Computed values

| crystal | symmetry | theory | result |
|---|---|---|---|
| Sr4Zn3Ge | Pmm2 | r2SCAN | heat of formation -0.34 eV/atom |
| Y4Bi2AsSe | P2/m, #10 | r²SCAN+rVV10 | barycentre of the filled part of the As 4s band referenced to the Fermi energy -11.28 eV; number of electrons in occupied 4p states per As atom 4.0; barycentre of the filled part of the As 4p band referenced to the Fermi energy -3.26 eV; number of electrons in occupied 4p states per Se atom 4.7; barycentre of the filled part of the Se 4p band referenced to the Fermi energy -4.93 eV |
| Mg6Ir | Cmcm, #63 | r2SCAN | elastic stiffness C11 95.6 GPa; elastic stiffness C12 34.6 GPa; elastic stiffness C13 38.6 GPa; elastic stiffness C22 89.6 GPa; elastic stiffness C23 45.3 GPa; elastic stiffness C33 90.9 GPa |
| Fe2PtGe | P4/mmm, #123 | r2SCAN | ρλ figure of merit along the worst transport axis 11.9 ×10⁻¹⁶ Ω m²; spin polarization P of the electric current 56 % |
| Ta4W3Al | Pmmm, #47 | r2SCAN | D(EF) with spin-orbit interaction 0.50 per eV per atom; spin-orbit-corrected cohesive energy E_coh 7.20 eV/atom |
| MgAgZn2 | Pmmn, #59 | r2SCAN | volume-normalised absorption cross-section of a small spherical particle in water over 400–700 nm 8.0 μm²/μm³; volume-normalised absorption cross-section of a small spherical particle in water over 700–1350 nm 4.0 μm²/μm³ |
| Ta3WRu2 | P4/mmm, #123 | r2SCAN | volume-normalised absorption cross-section of a small spherical particle in water over 400–700 nm 8.8 μm²/μm³; volume-normalised absorption cross-section of a small spherical particle in water over 700–1350 nm 3.5 μm²/μm³ |
| Ca2Ni3ZnAs4 | P-4m2, #115 | r2SCAN | incompressibility 98 GPa |
| MgCrBO4 | Pnma, #62 | r²SCAN+U shifted to the HSE06 gap | direct absorption edge (α = 1 μm⁻¹) 5.48 eV; calculated onset energy in excess of the band gap Eg 0.26 eV; direct absorption edge (α = 10 μm⁻¹) 6.13 eV; coefficient of direct absorption for 589 nm light 0.00 per μm; ideal solar cell efficiency η (thickness L = 0.5 μm, direct absorption) 0.0 % |
| LaCu11Ga | C2/m, #12 | r2SCAN | real permittivity ε′ at 633 nm -12; imaginary permittivity ε″ at 633 nm 15 |
| In2Si2O7 | C2/m | r²SCAN shifted to the HSE06 gap | index of refraction along c at a wavelength of 589 nm 1.72; real part of the refractive index for E ∥ b at 589 nm 1.76; index of refraction for 589 nm light polarized perpendicular to the bc-plane 1.79 |
| Cs2RbInBi2 | Ibam | r²SCAN+rVV10 | electron effective mass along the a axis 0.12 m_0; electron effective mass along c 0.12 m_0; electron effective mass along [010] 0.16 m_0 |
| SnH3SBr3 | Pmc21 | r²SCAN+rVV10 | calculated minimum direct band gap 1.09 eV; calculated band-gap energy (incl. SOC) 0.92 eV |
| YAgSb2 | P4/nmm | r2SCAN | imaginary part of the interband dielectric function at 3 eV 16; imaginary part of the interband dielectric function at 5 eV 7.9 |
| NdCuSb2 | P4/nmm, #129 | r2SCAN | shear modulus 32.0 GPa; Young modulus 83.8 GPa; Poisson's ratio 0.31; mass density 7.78 g cm⁻³; inverse volume compressibility 72.6 GPa; universal anisotropic index 0.64 |
| Ag4Au8Si | Pmm2, #25 | r2SCAN | heat of formation -0.01 eV/atom |
| C2H8ClNS | P2_1/c, #14 | r²SCAN+rVV10 shifted to the HSE06 gap | n (λ = 589 nm, E at 37° to a) 1.65; refractive index at 589 nm at 50° to the c axis 1.69; real part of the refractive index for E ∥ b at 589 nm 1.72 |
| La4AuAl3 | P4/mmm, #123 | r2SCAN | imaginary part of the interband dielectric function at 0.5 eV 42; imaginary part of the interband dielectric function at 0.75 eV 38; imaginary part of the interband dielectric function at 1 eV 36; imaginary part of the interband dielectric function at 1.25 eV 36; imaginary part of the interband dielectric function at 1.5 eV 33; imaginary part of the interband dielectric function at 2 eV 23 |
| YNi4Al | Cmmm, #65 | r2SCAN | imaginary part of the interband dielectric function at 3 eV 10; imaginary part of the interband dielectric function at 5 eV 6.2 |
| NdVGe3 | P6_3/mmc, #194 | r2SCAN | αs (opaque sample) 45 %; luminous transmittance of a 10 nm thick film 13 %; hyperbolic bandwidth 0.00 eV; interband ε2 averaged over 800–2500 nm 19 |
| FeIr5In4 | P4/mmm | r2SCAN | first-neighbor distance r(Fe–Ir) 2.60 angstrom; first-neighbor distance r(Ir–In) 2.80 angstrom |
| Mg6HgPb2 | P-62m | r2SCAN | Fermi-level density of states 0.20 per eV per atom |
| C13H9N5O5Zn | C2/c, #15 | r²SCAN+rVV10 | main component Vzz of the EFG tensor at Zn 9.12 ×10²¹ V/m²; η of the EFG at Zn 0.86; magnitude of e²qQ/h at the Zn site 26.9 MHz; highest Zn NQR frequency 7.28 MHz |
| Rb3BaMg2H9 | P-3m1, #164 | r²SCAN shifted to the HSE06 gap | refractive index perpendicular to the c axis at 589 nm 1.82; index of refraction along c at a wavelength of 589 nm 1.84 |